Calculations on neutral v_Ga (site 2 of 8) in triclinic Ga8Se3S5 (P1) (32-atom cell, chemical potentials of the pure elements) with rVV10 yield a formation energy of 2.13 eV.
Calculations on neutral O_i in tetragonal MgScNi (P4/mmm) (24-atom cell, chemical potentials of the pure elements) with DFT-PBEsol yield a formation energy of -4.21 eV.
With DFT-PBEsol, we obtain for neutral Sb_Cu in rhombohedral Cs5CuSb2 (R-3m) (32-atom cell, chemical potentials of the pure elements) a formation energy of -0.36 eV.
With MS-B86bl, we obtain for neutral Cu_S in orthorhombic Cs2Cu2SSe (Amm2) (36-atom cell, chemical potentials of the pure elements) (remark: doubtful: it includes the strain energy of another functional's geometry) a formation energy of 4.60 eV.
With r2SCAN+SOC, we obtain for neutral N_i in monoclinic Hf8CN7 (P2/m) (32-atom cell, chemical potentials of the pure elements) (remark: doubtful: it includes the strain energy of another functional's geometry) a formation energy of 2.39 eV.
Calculations on neutral v_Ga (site 3 of 4) in orthorhombic Ga3AsSb2 (Pmm2) (24-atom cell, chemical potentials of the pure elements) with OFR2 (remark: doubtful: it includes the strain energy of another functional's geometry) yield a formation energy of 2.60 eV.
Calculations on a neutral Cu-on-Zn antisite in Sr2CuZn2Sb3 (P63/mmc) (48-atom cell, from the pure elements) with SevenNet-0 (machine-learned potential) yield a formation energy of 0.41 eV.
Calculations on neutral v_Y (4-fold site) in tetragonal Y3Zn (P4/mmm) (supercell size: 32 atoms, chemical potential limit: Y-rich) with DFT-PBEsol yield a formation energy of 2.04 eV.
With DFT (r2SCAN), we obtain for a neutral As vacancy (site 5 of 5) in In2Ga2BAs5 (Cm) (50-atom cell, from the pure elements) a formation energy of 1.74 eV.
With optB88-vdW, we obtain for a neutral Hf vacancy in Hf2ZrPd9 (P4/mmm) (24-atom cell, from the pure elements) (remark: doubtful: it includes the strain energy of another functional's geometry) a formation energy of 3.74 eV.
Calculations on a neutral La vacancy in LaRuIn5 (P4/mmm) (28-atom cell, from the pure elements) with r2SCAN-L (remark: doubtful: it includes the strain energy of another functional's geometry) yield a formation energy of 3.12 eV.
With hybrid DFT (HSE06), we obtain for neutral v_Ni (site 4 of 9) in monoclinic Fe3Co3PdNi9 (Pm) (32-atom cell, chemical potentials of the pure elements) (remark: doubtful: it includes the strain energy of another functional's geometry) a formation energy of 1.17 eV.
Calculations on neutral Sb_Zr (5-fold site) in hexagonal Zr5Sb3 (P63/mcm) (supercell size: 48 atoms, chemical potential limit: Sb-rich) with DFT (LDA) (remark: doubtful: it includes the strain energy of another functional's geometry) yield a formation energy of -2.08 eV.
Calculations on neutral Ru_Co in tetragonal ZrRuCo2B (P4/mmm) (30-atom cell, chemical potentials of the pure elements) with DFT-PBEsol yield a formation energy of 0.15 eV.
With hybrid DFT (HSE06), we obtain for neutral Te_Ga in orthorhombic BaGa2Se2Te2 (Cccm) (42-atom cell, chemical potentials of the pure elements) (remark: doubtful: it includes the strain energy of another functional's geometry) a formation energy of 3.23 eV.
Calculations on neutral Se_i in trigonal PtSSe (P3m1) (36-atom cell, chemical potentials of the pure elements) with r2SCAN+D3(BJ) yield a formation energy of 1.51 eV.
Calculations on a neutral Co-on-Hf antisite in YHfCo4 (F-43m) (24-atom cell, from the pure elements) with MS-PBEl (remark: doubtful: it includes the strain energy of another functional's geometry) yield a formation energy of 1.01 eV.
With DFT-PBEsol, we obtain for neutral B_i in hexagonal YPd2Sb (P63/mmc) (32-atom cell, chemical potentials of the pure elements) (remark: doubtful) a formation energy of 1.54 eV.
With WC, we obtain for neutral Ga_Ag in tetragonal BaMg2AgGa (I4mm) (25-atom cell, chemical potentials of the pure elements) (remark: doubtful: it includes the strain energy of another functional's geometry) a formation energy of -0.58 eV.
Calculations on neutral v_Ga (4-fold site) in tetragonal La2Rh4ZnGa3 (P-4m2) (30-atom cell, chemical potentials of the pure elements) with hybrid DFT (HSE06) (remark: doubtful: it includes the strain energy of another functional's geometry) yield a formation energy of 2.42 eV.
With r2SCAN+D3(BJ)-ATM, we obtain for neutral Mg_i in cubic BaMgGe (P213) (24-atom cell, chemical potentials of the pure elements) (remark: doubtful: it includes the strain energy of another functional's geometry) a formation energy of 2.28 eV.
Calculations on a neutral Br vacancy (site 3 of 4) in a sheet of Nb3Br8 (33-atom cell, Br-rich) with hybrid DFT (HSE06) (remark: doubtful: it includes the strain energy of another functional's geometry) yield a formation energy of 2.70 eV.
With DFT-PBEsol, we obtain for neutral v_Cr in tetragonal CrNi6Sb (P4/mmm) (32-atom cell, chemical potentials of the pure elements) a formation energy of 1.43 eV.
Calculations on neutral v_Al in orthorhombic GaAlS3 (Pnma) (40-atom cell, chemical potentials of the pure elements) with DFT (r2SCAN) (remark: doubtful: the cell, or its vacuum, may be too small for this result) yield a formation energy of 5.13 eV.